Calculated properties

Within DFT-PBE, ScIn$_3$O$_6$ (space group #146) is found to have a computed max. energy gap near E$_F$ of 2.382 eV and a computed energy separation between the highest filled and lowest empty states of 2.382 eV.
Within DFT-PBEsol, the (110) facet of HfTiSi$_4$ (space group #22) (t$_{film}$ = 4.2 Å) is found to have a mean NN distance of 2.455 Å, a vertical distance between the film's topmost and bottommost nuclei of 3.034 Å and a shortest interatomic contact of 2.388 Å.